When a neutral missing gallium atom (v_Ga) (site 1 of 2) in Ga3AlB4N8 (No. 8) (32-atom cell, from the pure elements) is calculated with DFT (LDA) (remark: doubtful: it includes the strain energy of another functional's geometry), the defect formation energy is 5.95 eV.